Calculated properties

Formula, Symmetry, System, Theory, Remark, Result
CdIn2SnO6, #187, lattice fixed to that of CdIn2GeO6, r2SCAN+D3(BJ), -, density of electronic states g(E) within roughly 0.2 eV on either side of the Fermi level 0.103 states/eV per atom
InTaSe4, #187, -, DFT (LDA), -, density of electronic states g(E) within roughly 0.2 eV on either side of the Fermi level 0.786 states/eV per atom
C54 TiGe2, #70, -, SCAN, -, density of electronic states g(E) within roughly 0.2 eV on either side of the Fermi level 0.348 states/eV per atom
As2P5Br3, #8, lattice fixed to that of As2P5Cl3, PBE+D3(BJ), doubtful, density of electronic states g(E) within roughly 0.2 eV on either side of the Fermi level 0.276 states/eV per atom
TaSnSi, #153, -, DFT (r2SCAN), -, density of electronic states g(E) within roughly 0.2 eV on either side of the Fermi level 0.398 states/eV per atom
Ta5NbN3, #8, "(001) biaxial strain, ε∥ = +2%, ε⊥ = 0", DFT (LDA), -, density of electronic states g(E) within roughly 0.2 eV on either side of the Fermi level 0.369 states/eV per atom; strain-induced change in total energy 21.54 meV atom⁻¹; average in-plane stress (σxx + σyy)/2 (tensile > 0) 12.69 GPa
Ta4C, Pm-3m, -, LAK, -, density of electronic states g(E) within roughly 0.2 eV on either side of the Fermi level 0.750 states/eV per atom
LaFeAl2O6, #123, -, DFT (PBE), doubtful, density of electronic states g(E) within roughly 0.2 eV on either side of the Fermi level 0.153 states/eV per atom; spin polarisation near the Fermi level -82.80 %
ordered Si0.5Ge0.5, #119, -, DFT (PBEsol), -, density of electronic states g(E) within roughly 0.2 eV on either side of the Fermi level 0.358 states/eV per atom; average electron speed at the Fermi level 13.26 10⁵ m/s
WSnC2, #156, -, DFT (PBE), -, density of electronic states g(E) within roughly 0.2 eV on either side of the Fermi level 0.256 states/eV per atom; average electron speed at the Fermi level 5.199 10⁵ m/s
Nb3Sb, #223, -1.2% (001) biaxial strain, DFT (LDA), doubtful, density of electronic states g(E) within roughly 0.2 eV on either side of the Fermi level 0.459 states/eV per atom
ordered Zr0.25Hf0.75N, #166, -, DFT (PBE), -, density of electronic states g(E) within roughly 0.2 eV on either side of the Fermi level 0.307 states/eV per atom
ZrN, #194, "ε_[0001] = -0.5%, uniaxial", DFT (PBEsol), -, "density of electronic states g(E) within roughly 0.2 eV on either side of the Fermi level 0.256 states/eV per atom; strain-induced change in total energy 0.437 meV atom⁻¹; σ (uniaxial, tension positive) -2.544 GPa"
Ce3Ga, #221, -, DFT (LDA), -, density of electronic states g(E) within roughly 0.2 eV on either side of the Fermi level 3.048 states/eV per atom; average electron speed at the Fermi level 1.476 10⁵ m/s
NbMoN2, P-3m1, -, AM05, -, density of electronic states g(E) within roughly 0.2 eV on either side of the Fermi level 0.380 states/eV per atom; average electron speed at the Fermi level 6.171 10⁵ m/s
CoPdCu, #156, -, DFT (PBE), -, density of electronic states g(E) within roughly 0.2 eV on either side of the Fermi level 1.064 states/eV per atom; average electron speed at the Fermi level 3.080 10⁵ m/s; spin polarisation near the Fermi level -66.75 %; largest atomic spin magnetic moment 1.812 μ_B; polarization-averaged intraband plasma energy 5.964 eV; Drude ħω_p (ab-plane component) 6.149 eV
TiPt3Si4, #6, 1.5 GPa, DFT (PBE), -, density of electronic states g(E) within roughly 0.2 eV on either side of the Fermi level 0.569 states/eV per atom
Ge2PbC3, #156, "ε_[0001] = -2.25%, uniaxial", DFT (r2SCAN), -, "density of electronic states g(E) within roughly 0.2 eV on either side of the Fermi level 0.091 states/eV per atom; strain-induced change in total energy 6.097 meV atom⁻¹; σ (uniaxial, tension positive) -6.378 GPa"
GaAl, Cm, +4.5% shear strain between [001] and [010], DFT (PBEsol), -, density of electronic states g(E) within roughly 0.2 eV on either side of the Fermi level 0.387 states/eV per atom; strain-induced change in total energy 2.822 meV atom⁻¹; shear stress 0.952 GPa
HgGeSeTe, #123, lattice fixed to that of HgSnSeTe, DFT (LDA), -, density of electronic states g(E) within roughly 0.2 eV on either side of the Fermi level 0.322 states/eV per atom; average electron speed at the Fermi level 6.004 10⁵ m/s
ordered NiSi0.25Ge0.75, #6, sheared by +3.6% between the [001] and [010] axes, DFT (PBEsol), -, density of electronic states g(E) within roughly 0.2 eV on either side of the Fermi level 0.285 states/eV per atom; strain-induced change in total energy 4.706 meV atom⁻¹; shear stress 3.249 GPa
PdAu5Sn2, Pmm2, -, rSCAN, -, density of electronic states g(E) within roughly 0.2 eV on either side of the Fermi level 0.279 states/eV per atom
AlNiCu, #107, -, DFT (PBE), -, density of electronic states g(E) within roughly 0.2 eV on either side of the Fermi level 0.436 states/eV per atom; average electron speed at the Fermi level 6.722 10⁵ m/s
MnGe, P213, -, DFT (PBEsol), doubtful, density of electronic states g(E) within roughly 0.2 eV on either side of the Fermi level 0.658 states/eV per atom